Calculated properties

A Pt atom occupying a Si lattice site (Pt_Si) in 3C-SiC (spin-polarized, total moment 0 μB at charge state +2 and 1 μB at charge state +1) was studied in DFT-HSE06 (remark: the same atoms are lower as another defect; such energies were too low in their lab check), where its Eem^vert (e⁻ capture, initial q = +2) equals 1.24 eV, its E_abs for electron photoemission to the conduction band from q = +1 (vertical) equals 1.82 eV, its vertical emission energy for radiative hole capture at charge state +1 equals 0.40 eV and its E_opt (vertical), hole photoionization to the valence band from charge +2 equals 0.99 eV.
Within HISS, substitutional Ga complexed with substitutional In (Ga_Si–In_Si) in Si-I (spin-polarized, total moment 0 μB at charge state 0 and 1 μB at charge state -1) (remark: such values missed their lab check) is found to have an Eem^vert (e⁻ capture, initial q = 0) of 0.32 eV, an E_abs for electron photoemission to the conduction band from q = -1 (vertical) of 0.86 eV, a vertical emission energy for radiative hole capture at charge state -1 of 0.56 eV and an E_opt (vertical), hole photoionization to the valence band from charge 0 of 1.10 eV.